Calculated properties

According to r²SCAN+rVV10//rev-vdW-DF2, Si(CH3)(CHCH2)(ads) → SiCHCH2(ads) + CH3(ads) on η2-phase CuAl(001), Al/Cu-terminated, Miller indices referred to axes b < c < a (remark: not checked against measurements) has a reaction energy with each species adsorbed separately of 0.33 eV. At the LC-ωPBE-D3(BJ)/SMD//B3LYP-D4 with no outer waters and a literature proton hydration energy level, the deprotonation of [Ag(C2HO4)(H2O)2] to [Ag(C2O4)(H2O)2]⁻ and H⁺ in aqueous solution (ligand, in any protonation state: oxalate) (remark: the same calculation in ωB97M-V/SMD missed its lab check; the method's mean absolute error on like measurements is 4.1 log units) shows a dissociation constant (pKa, 25 °C) of 5.3. At the PBEsol with a finer k-mesh on r²SCAN+rVV10 geometries level, a wurtzite Al0.67Sc0.33N(0001) film sandwiched between two W(110) electrodes under short-circuit boundary conditions (8 cation planes thick, ordered alloy with zigzag chains of the rarer cation, bcc W strained to fit the film, abrupt single-domain model, with 1/3 N added for each outermost cation at its top interface, at the bottom electrode) (remark: the same calculation in r2SCAN+rVV10 missed its lab check; includes any change in the interface's bonding) shows a switching-induced shift of the electron injection barrier (P away from minus toward the electrode) of -0.47 eV. At the DFT-PBEsol level, the band of the Mo-O stretch of O bonded to Hf and Mo (mixed with the wag of NH2 bonded to two Hf; one mode per cell) at the reacting site after the step N-H* + MoO2Cl2 → N-MoO2Cl* + HCl on aminated monoclinic HfO2(001) with surface densities of 3.8 bridging NH2/nm² and 3.8 bridging OH/nm² (lateral cell size 1.1 nm²) (remark: such values missed their lab check in r2SCAN+rVV10; the product may have lower forms) shows an ω_harm of 775 cm⁻¹. At the HISS level, interstitial hydrogen near the Al2O3/Si(001) heterointerface (0.0 Å into the amorphous Al2O3 from interface 2, the lower (001) face of Si against Al2O3, bonded to 1 Si at charge +1, bonded to 1 Si at charge -1, Fermi level at the VBM of Si, against H2 molecules) (remark: one site in one model; its rebonding leaves an atom further out short of a bond; not checked against measurements) shows a formation energy (q = 0) of 1.27 eV. According to DFT (r2SCAN), (111) cleavage through a layer of substitutional Nb on Ir sites in Ir (#225) (Nb coverage 3.91 atoms nm⁻² or 1 per 4 primitive 1×1 cells, no net cell charge, cleavage through a 2.22 Å interlayer gap) has a rigid-body separation energy E_sep at a crack opening of 0.25 Å of 0.557 J m-2, a rigid-body separation energy E_sep at a crack opening of 0.45 Å of 1.376 J m-2, a rigid-body separation energy E_sep at a crack opening of 0.65 Å of 2.212 J m-2, a rigid-body separation energy E_sep at a crack opening of 0.9 Å of 3.112 J m-2, a rigid-body separation energy E_sep at a crack opening of 1.4 Å of 4.301 J m-2 and a rigid-body separation energy E_sep at a crack opening of 2.2 Å of 5.057 J m-2. According to HSE06 ΔSCF on r²SCAN geometries, a Ga atom (neighbours O at 1.86, 1.88 and 1.92 Å; H at 1.57 Å; nearest metal Zn at 2.85 Å; 1.57 Å from the defect) at an O vacancy holding two H (charge 0; as two H on metals; the missing O was bonded to 2 Ga and 2 Zn; nearest metals Zn at 1.9 Å, Ga at 2.0 Å, Ga at 2.1 Å, Zn at 2.4 Å and Zn at 3.4 Å) in amorphous 1:3:2 indium-gallium-zinc oxide (remark: not checked against measurements; a learned potential made the glass) has a gallium 2p core-level binding energy minus its mean value in the film without defects of 0.19 eV. According to LAK on r²SCAN geometries, an O atom (bonded to 1 In, 1 Ga and 1 Zn; 2.88 Å from the defect) at an O vacancy holding two H (charge 0; as two H on metals; the missing O was bonded to 2 Ga and 1 Zn; nearest metals Ga at 1.8 Å, Ga at 1.9 Å, Zn at 2.5 Å, Ga at 2.6 Å and Zn at 3.2 Å) in amorphous In-Ga-Zn oxide (In:Ga:Zn = 1:3:6) (remark: such values missed their lab check; a learned potential made the glass) has a ¹⁷O quadrupolar coupling constant C_Q of 4.39 MHz. At the CCSD(T) with measured sublimation enthalpies and rev-vdW-DF2's formation energy of the solid level, the reaction RuCl4(g) + 7/6 Al(CH3)3(g) → RuAl(s) + 1/6 AlCl3(g) + 7/2 CH3Cl(g) shows a reaction enthalpy at 298 K of -3.65 eV. At the RPBE//rev-vdW-DF2 level, the reaction Ru(chd)(CO)3* → Ru(CO)3* + chd* on Ru(10-15) precovered with 5.9 O per nm² (1.69 nm² cell, chd: 1,3-cyclohexadiene) (remark: a ligand is bound by another atom than usual; the layer rearranges into a higher form than its reference, and a lower one may exist; an adsorbed state may be short-lived; the barrier may be far too high, as the path may not begin at the reactant's lowest pose; the search may have missed a lower arrangement of the layer; DFT didn't follow the whole path; the reactant is unbound in this method, so this means little) shows a forward activation barrier from the adsorbed reactant of 1.29 eV. At the DD-PBE0 on HSE06 geometries level, a technetium atom occupying a gallium lattice site in IGZO (P2/m) (Ga and Zn ordered in rows, charge 0, spin 2, about Cs symmetry, nucleus: Tc with 5 O at 2.00 to 2.20 Å, part of the defect and with the most spin) shows a local spin population from Voronoi analysis of 3.221 electrons. At the r²SCAN+rVV10//rev-vdW-DF2 level, MoO2Cl2* + SiI3* → MoO2Cl* + SiClI3* on the Mo/Si-terminated tetragonal MoSi2(110) surface (remark: the same calculation in rev-vdW-DF2 missed its lab check) shows an E_a relative to separately adsorbed reactants of 1.18 eV.